Calculated properties

Formula; Space group; Case; Method; Result
Bi0.25Sb0.75Te; P-3m1; chemically disordered alloy; r2SCAN+rVV10; "energy of mixing 0.7 meV per atom; enthalpic interaction parameter 0.008 eV per shared site; volumetric mass density 6.80 g/cc; volume expansion relative to Vegard's rule 0.2 %"
ZrMn0.25V0.75P; Pnma; chemically disordered alloy; r²SCAN; "energy of mixing 15.5 meV per atom; enthalpic interaction parameter 0.248 eV per shared site; net spin moment m_s 0.20 μB/atom; volumetric mass density 6.29 g/cc; volume expansion relative to Vegard's rule 1.0 %"
YS0.267N0.733; Fm-3m; chemically disordered alloy; r²SCAN; "energy of mixing 65.7 meV per atom; enthalpic interaction parameter 0.672 eV per shared site; volumetric mass density 5.47 g/cc; volume expansion relative to Vegard's rule 0.7 %"
Co0.125Al1.875O3; R-3c; chemically disordered alloy; r²SCAN; "energy of mixing 5.6 meV per atom; enthalpic interaction parameter 0.239 eV per shared site; volumetric mass density 4.14 g/cc; volume expansion relative to Vegard's rule 0.1 %"